First-principles data

Within r2SCAN, Ta8Si3C (P422) is found to have a wavenumber of the lowest-lying optical phonon at the Brillouin zone centre (negative if imaginary) of -58.18 1/cm.
SnHgCu2Se3Te (Cm) ((010)-plane biaxial strain: -1.5%, cell clamped out of plane) was studied in r2SCAN, where its wavenumber of the lowest-lying optical phonon at the Brillouin zone centre (negative if imaginary) equals 31.15 1/cm.